Within mBJ, ZrO2 [P42/nmc] (+1% uniaxial strain along [110]) is found to have an electron effective mass of 0.98 mₑ.

Within GFN1-xTB (tight binding), cubic BN is found to have an electron effective mass of 0.96 mₑ.